First-principles data

Calculations on Au6CuIn2 in P42/mnm with HISS yield a density of electronic states g(E) within roughly 0.4 eV on either side of the Fermi level of 0.197 states/eV per atom.

Calculations on a C-for-B substitution (site 4 of 4) in TiNb3B4 in Pmm2, orthorhombic (sublattice concentration 1/16) with r²SCAN yield a density of electronic states g(E) within roughly 0.4 eV on either side of the Fermi level of 0.239 states/eV per atom.

Calculations on a Mo-for-Ti substitution in alpha-TiCu4 (sublattice concentration 1/6) with mTASK yield a density of electronic states g(E) within roughly 0.4 eV on either side of the Fermi level of 0.501 states/eV per atom.

Calculations on a neutral Ca vacancy defect in CaAu2 in Imma, orthorhombic (24-atom supercell) with PBEsol yield a density of electronic states g(E) within roughly 0.4 eV on either side of the Fermi level of 0.310 states/eV per atom.